Simulation summary

amorphous HfO2 with 6.7 OH per nm², tris(methylcyclopentadienyl)yttrium adsorbed on a full inhibitor layer of aniline (bound by aniline + OH* → C6H6N* + H2O; 4.2 per nm²), 1.19 nm² cell, gas at 10 Pa by transition-state theory on r2SCAN+rVV10 (remark: not checked against measurements; one patch of a glass that a learned potential made; with estimated vibrations) → log10 of the equilibrium fractional coverage of the molecular (non-dissociated) precursor state at 250 °C, ignoring its reactions -6.8